Calculated properties

compound, symmetry, case, theory, remark, result
Zn4PdPt3Ba2, No. 115, "neutral missing Zn atom (site 3 of 3), 30 atoms/cell", r2SCAN+D3(BJ)-ATM, -, average DOS within approximately ±0.4 eV of the Fermi level 0.282 states/eV per atom
Co2BaN2, -, "(101) thin film, film thickness ~8 Å, plane indexed on the ordered lattice", DFT-r2SCAN, -, average DOS within approximately ±0.2 eV of the Fermi level 0.439 states/eV per atom
Ni4Pd3PtSi8, No. 6, "neutral missing Pd atom (site 1 of 3), 32-atom simulation cell, with respect to the elemental phases", DFT-r2SCAN, -, formation energy E_f 2.4 eV
Y3CBi, No. 127, "(101) slab, d_slab = 7.9 Å", DFT-PBEsol, -, specific surface energy 1.2 J/m2
RbScGeCl6, P312, "neutral Cl vacancy, 27-atom cell", mTASK, doubtful, calculated widest band gap in the vicinity of the Fermi level 2.486 eV
MgZn5SSe5, Pm, -, DFT (LDA), -, calculated electronic band gap 1.4 eV
BiYLaTe, No. 160, -, DFT (LDA), -, average DOS within approximately ±0.2 eV of the Fermi level 0.429 states/eV per atom; mean Fermi velocity ⟨vF⟩ 6.424 10⁵ m/s
Ga5NP4, No. 44, "(100) slab, d_slab = 3.7 Å", HSE06@PBE, -, electron affinity χ 3.4 eV
Ga2IrCr, No. 225, "(110) slab, d_slab = 10.7 Å", DFT-PBEsol, -, net magnetic moment μ 0.8 Bohr magnetons per atom
AuNa3O2, No. 136, "Mg atom occupying an Au lattice site, 1 out of 8", DFT-PBEsol, -, M_tot per cell 1 μ_B; maximum site-projected spin moment 0.022 μ_B
Sc8As3PTe3, No. 166, "neutral As on the Te site, 30 atoms/cell", HSE12s, -, average DOS within approximately ±0.4 eV of the Fermi level 0.422 states/eV per atom
Nb15In, Pm-3m, "neutral In-on-Nb antisite (site 3 of 4), 32-atom cell, Nb-rich", r2SCAN+D3(BJ)-ATM, -, formation energy E_f 0.4 eV
MgZnSn2As4, I-4, "S substituting for As, 1 in 16", DFT-r2SCAN, -, substitution energy E_sub -0.1 eV
Zn5RhY6, No. 65, "(010) slab, d_slab = 14.8 Å", MACE-MPA-0 (machine-learned potential), -, specific surface energy 1.0 J/m2
RuLiO3, No. 167, -, MACE-MPA-0 (machine-learned potential), without LO-TO splitting, highest phonon wavenumber at q = 0 (without LO–TO splitting) 670 1/cm
Fe3Mn13, No. 38, "Ni atom occupying a Fe lattice site (next to 2 Fe and 10 Mn), 1 out of 6", DFT-PBEsol, doubtful, average DOS within approximately ±0.4 eV of the Fermi level 1.224 states/eV per atom; DOS spin polarization near EF -2.99 %; M_tot per cell 2.456 μ_B; maximum site-projected spin moment 1.422 μ_B